Simulation summary

* gas-phase ion-pair formation e⁻ + MoO(acac)2 → MoO(acac)⁺ + acac⁻ + e⁻, acac: acetylacetonato: B2GP-PLYP-D3(BJ)//ωB97X-D3(BJ) (remark: not checked against measurements) thermochemical threshold at 0 K 8.16 eV
* Ca-doped polar orthorhombic Hf₀.₅Zr₀.₅O₂ (Pca2₁) with Ca on 3.12% of cation sites and charge-compensating vacancies on 1.56% of O sites, σ = 0, Zr₁₆Hf₁₅CaO₆₃ SQS (one configuration), monodomain, direction 1 = longest axis, direction 3 = +P defined from the fluorite structure: DFT-HSE06 (remark: not checked against measurements) C44 89 GPa, C55 79 GPa, C66 116 GPa
* 1T-HfS2 (P-3m1), Ge on Hf's site, in the growth that favours it most, with chemical potentials relative to the elements of 0 eV for Ge and -4.21 eV for Hf: r²SCAN+rVV10 with HSE06 band edges (remark: not checked against measurements) E_f(q = +2, E_F = E_VBM) 1.02 eV, E_f(q = 0, E_F = E_VBM) 1.09 eV, E_f(q = -1, E_F = E_VBM) 2.20 eV, E_f(q = -2, E_F = E_VBM) 3.38 eV, defect formation energy E^f for a mid-gap Fermi level 1.09 eV
* (101) surface of α-cristobalite SiO₂ with a surface NH₂ density of 4.9 nm⁻², reaction N-H* + Zr(NMe2)4 → N-Zr(NMe2)3* + HNMe2 (first ligand exchange), 1.63 nm² simulation cell: RPBE//r²SCAN+rVV10 (remark: not checked against measurements; the surface is metastable, as it has a lower form) E_ads of the unreacted molecule (negative = bound) 0.66 eV, net reaction energy including product desorption, from separated reactants to separated products 0.40 eV, overall reaction energy at the best site found, separated reactants to separated products 0.31 eV, reaction energy excluding product desorption (separated reactants to adsorbed products) 0.51 eV, energy of desorption of the gaseous product -0.10 eV
* dissociation of adsorbed Al(C₂H₅)I into Al(C₂H₅)* and I* on Al-terminated Al₃Ta(110): r²SCAN+rVV10//rev-vdW-DF2 (remark: this method puts whole depositions too far uphill) surface reaction energy ΔE, each adsorbate in its own cell 0.38 eV
* SiMe3(NHSiMe3) adsorbed on AlN(0001), with NH2 on three in four of the top Al atoms and NH3 on the rest, intact molecule, surface coverage 1.00 nm^-2: ωB97M-V//r²SCAN+rVV10 (remark: not checked against measurements; the slab has an unscreened polarization field) ΔE_ads (negative means binding) -0.67 eV
* amorphous In-Zn oxide (In:Zn = 1:2), O atom (neighbours In at 2.04 Å (which has 4 O), Zn at 2.05 Å (5 O), Zn at 2.06 Å (4 O), In at 2.20 Å (4 O); 2.32 Å from the defect) at an O vacancy holding one H (charge +1; as H on metal; the missing O was bonded to 4 In; nearest metals In at 1.9 Å, In at 2.2 Å, In at 2.5 Å, Zn at 2.9 Å and In at 2.9 Å): DFT-r2SCAN (remark: such values missed their lab check; a learned potential made the glass) C_Q(¹⁷O) 4.09 MHz, η (EFG) 0.25
* bare Mo(110), reaction Si(nBu)(OH)3 → C4H11O3Si* + H* (by O-H scission; Si(nBu)(OH)3 = butyltrihydroxysilane), 1.12 nm² cell: RPBE//r²SCAN+rVV10 (remark: r2SCAN+rVV10 missed its lab check on barriers) activation barrier relative to the adsorbed state 0.29 eV, TS energy relative to separated reactants 0.34 eV
* amorphous Si2N2O, reaction Si-O + HCl → Si-Cl + H-O of one molecule with one Si-O bond, lowest found in a search over such bonds: r²SCAN on r²SCAN+rVV10 geometries (remark: barely checked against measurements; a learned potential made the glass; probably about 0.2 eV too low, to judge by coupled cluster on molecules; the molecule may have easier ways to react; the attacked bond doesn't fully break) transition-state energy relative to the gas-phase molecule and pristine glass 0.71 eV
* [TeO₂(HO₂)(OH)₃]2- in aqueous media, octahedral, singlet, ligand bound by 1 O, protonated at O; ligand, in any protonation state: peroxide: ωB97M-V/SMD//B3LYP-D4 with 12 explicit outer waters total IAO charge on the outer water molecules -0.57 e
* Zr–Cl bond scission on electron attachment to gas-phase ZrCl giving Zr⁻ and neutral Cl: B2GP-PLYP-D3(BJ)//ωB97X-D3(BJ) (remark: not checked against measurements; a ground state's spin is unsure; an atom's spin-orbit lowering may be too small) thermochemical threshold at 0 K 4.43 eV
* Li + Ge system (two neutral atoms in free space), lowest state identified, atoms colliding head-on, vs. initial relative kinetic energy: scalar-relativistic Hartree-Fock (remark: not checked against measurements) minimum approach distance at an energy of 1000 eV 0.2718 Å, minimum approach distance at an energy of 3000 eV 0.1616 Å
* one Mo atom on free-standing monolayer 1H-MoSe2 with a vacancy of one Mo and three of its Se neighbours (cut from the upper face): r²SCAN+rVV10 (remark: this method missed its lab check) E_bind at the most favourable binding site, free-atom reference, positive when bound 6.43 eV, energy relative to bulk Mo at its deepest site -0.44 eV, ΔE_min (ref. adatom on pristine sheet) -5.47 eV
* amorphous In-Zn oxide (In:Zn = 1:3), Zn atom (bonded to 5 O at 1.94 to 2.22 Å), defect-free, quenched sample 2: LAK on r²SCAN geometries (remark: such values missed their lab check; a learned potential made the glass) QCC C_Q for Zn-67 -10.9 MHz
* SiH₃(NiPr₂)(ads) on β-Si₃N₄(0001), surface termination 6.0 NH₂/nm² + 6.0 NH/nm², intact molecule, surface coverage 0.67 nm^-2: rev-vdW-DF2//r²SCAN+rVV10 (remark: not checked against measurements) ΔE_ads (negative means binding) -0.45 eV
* bare TiSi₂(001) in the C54 phase, MoO2Cl2 adsorbed on a full inhibitor layer of acetic acid (bound by AcOH → C2H3O2* + H*; 3.2 per nm²), less one molecule per cell,, 1.57 nm² periodic slab model: transition-state theory on r²SCAN+rVV10 (remark: not checked against measurements; the slab has a lower form; with estimated vibrations) Arrhenius parameter E_a of molecular desorption at 400 °C 2.92 eV, log10 of the prefactor of molecular desorption in s⁻¹ at 400 °C 17.9, log10 of the rate coefficient for molecular desorption in s⁻¹ at 250 °C -10.3, log10 of the rate coefficient for molecular desorption in s⁻¹ at 400 °C -4.0, log10 of the rate coefficient for molecular desorption in s⁻¹ at 550 °C 0.0
* amorphous Al₂O₃ with 7.2 OH/nm², reaction OH* + tBuCOOH → O2CtBu* + H2O (tBuCOOH = pivalic acid), 1.11 nm² periodic slab, gas held at 10 Pa: transition-state theory on optB88-vdW//r²SCAN+rVV10 (remark: r2SCAN+rVV10 missed its lab check on sticking probabilities; includes a surface proton's move; one patch of a glass that a learned potential made; the slab has a lower form; with estimated vibrations) log10(k/s⁻¹) from the adsorbed state at 250 °C 9.0
* added Mg atom in a-AlN, E_F at midgap: DFT-r2SCAN (remark: not checked against measurements; a learned potential made the glass) minimum-energy charge state q 2 e
* amorphous In-Zn oxide (In:Zn = 1:1), In atom (bonded to 5 O; 2.13 Å from the defect) at an O vacancy (charge +2; the missing O was bonded to 3 In and 1 Zn; nearest metals In at 2.1 Å, Zn at 2.5 Å, In at 2.6 Å, In at 2.6 Å and In at 3.5 Å): DFT-r2SCAN (remark: such values missed their lab check, which had only other elements; a learned potential made the glass; includes a lasting rearrangement of the glass) ¹¹⁵In NMR quadrupolar coupling parameter C_Q 154 MHz, η (EFG) 0.28
* cyclo-[C(CH₂CH₃)(SiH₂)CHCHCHCH] on Si-terminated CoSi₂(111): rev-vdW-DF2 longest Si-H bond length in the adsorbate 1.51 Å
* InAs (F-43m) with O on 3.12% of the As sites (5.6×10²⁰ cm⁻³), periodic array of neutral dopants, at the undoped r2SCAN+rVV10 lattice: DFT-r2SCAN (remark: not checked against measurements) mean stress-free linear lattice strain -0.446 %, linear lattice strain per unit dopant concentration -8.03 Å3, calculated bandgap variation arising from impurity-induced lattice strain alone 0.074 eV
* gaseous GaHFCl⁻, doublet, anion of: chlorofluorohydridogallium: ωB97X-D3(BJ) Ga partial atomic charge (Hirshfeld) 0.05 e, H partial atomic charge (Hirshfeld) -0.19 e, F partial atomic charge (Hirshfeld) -0.42 e, Cl partial atomic charge (Hirshfeld) -0.43 e, Hirshfeld spin population ρ_spin(Ga) 0.75, Hirshfeld spin population ρ_spin(H) 0.12
* ZnO:Zr (P63mc, [Zr] = 2.6×10²¹ cm⁻³, 6.25% of Zn sites), periodic dopants in the neutral charge state, lattice vectors of the r2SCAN-relaxed undoped host, spin-orbit effects omitted: TASK on r²SCAN geometries (remark: the same calculation in HSE06 missed its lab check) optical bandgap increase with E_F raised rigidly in the undoped host bands to give the same electron count 2.733 eV, rigid-band electron optical effective mass of the undoped host at equal carrier density 0.668 m₀, unscreened plasmon energy of the undoped host at matched electron density in the rigid-band approximation (RBA) 3.31 eV
* Ni/Ru(0001) (single adatom, 1 ML H in fcc hollows): r²SCAN+rVV10 (remark: this method missed its lab check on metal adatoms) adsorption energy referenced to the isolated gas-phase atom (negative if bound) -3.277 eV
* bare Rh(111) surface, Si atom (in SiH; bonded to H, and to 3 Rh of the surface) of reacted SiH4 (split into SiH (on Rh) and 3 × H (on Rh)), surface concentration Γ = 1.01 nm⁻²: RPBE ΔSCF on r²SCAN+rVV10 geometries (remark: its lab check passed, but had no case like this; other products may be lower) silicon 2p3/2 electron binding energy below the Fermi level after calibration against a single experimental peak 99.17 eV
* gas-phase dissociation Ga(C5Me5)Me⁻ (rearranged) → GaMe + C5Me5⁻: ωB97M-V//ωB97X-D3(BJ) (remark: not checked against measurements) 0 K dissociation energy 1.23 eV
* Al1 Zr3 (Pm3̄m), Al on Zr's site paired with one Zr vacancy: DFT-r2SCAN (remark: this method missed its lab check on diffusion in compounds) defect formation energy (effective), E_f^eff, for the on-stoichiometry crystal at 300 °C 2.87 eV
* amorphous In-Ga-Zn oxide (In:Ga:Zn = 3:1:2), O atom (bonded to 2 In and 1 Ga at 1.83 to 2.21 Å), defect-free, quenched sample 4: DFT-r2SCAN (remark: such values missed their lab check; a learned potential made the glass) C_Q(¹⁷O) 5.01 MHz, η (EFG) 0.20
* wurtzite GaN, interstitial Ag atom (Agᵢ), spin-polarized, total moment 1 μB at charge state +2 and 0 μB at charge state +1: HISS (remark: such values missed their lab check) Franck–Condon relaxation energy in charge state +2 after a vertical transition from charge state +1 0.56 eV, mean number of phonons emitted (Huang–Rhys factor) on relaxing in charge state +2 from the charge +1 geometry 16, effective phonon energy ħΩ in charge state +2, along the +2/+1 configuration coordinate 29 meV, Franck–Condon relaxation energy in charge state +1 after a vertical transition from charge state +2 0.60 eV, mean number of phonons emitted (Huang–Rhys factor) on relaxing in charge state +1 from the charge +2 geometry 16, effective phonon energy ħΩ in charge state +1, along the +2/+1 configuration coordinate 31 meV
* decomposition of adsorbed Al(acac)Cl to adsorbed Al(acac) and an adsorbed chlorine atom on the Al/Sc-terminated (111) surface of Al₃Sc, acac: acetylacetonate: rev-vdW-DF2 (remark: an earlier saddle may be higher) breaking Al-Cl bond distance at the TS 3.21 Å, transition-state imaginary-mode wavenumber with immobile slab atoms, sign dropped 40 cm-1, net charge on the adsorbate at the saddle point (Bader partitioning) -0.92 e, ZPVE correction to the forward barrier height -0.02 eV
* wurtzite InN (P6₃mc), P at the In position (P_In), [defect] = 1×10²⁰ cm⁻³, q = +2, ignoring scattering from mobile carriers: r²SCAN + T-matrix and Boltzmann transport (remark: this method missed its lab check on dopants that give free carriers; the defect's scattering is probably a little low) average inverse phonon lifetime due to defects at 0.5 THz 0.016 ns⁻¹, average inverse phonon lifetime due to defects at 1 THz 0.27 ns⁻¹, average inverse phonon lifetime due to defects at 1.5 THz 1.7 ns⁻¹, average inverse phonon lifetime due to defects at 2 THz 7.4 ns⁻¹, average inverse phonon lifetime due to defects at 3 THz 61 ns⁻¹, average inverse phonon lifetime due to defects at 4 THz 86 ns⁻¹
* gaseous BMe(NH2)⁻, singlet, anion of: amido(methyl)boron: ωB97X-D3(BJ) (remark: more diffuse functions might bind the anion more) zero-point energy correction 1.738 eV, lowest harmonic vibrational frequency 84 cm-1, largest harmonic wavenumber 3713 cm-1